DFT results

## Ta2WS6 in Cm, sheet, 1 layer
PBE+D3(BJ) results
energy of cleavage: 0.56 J/m2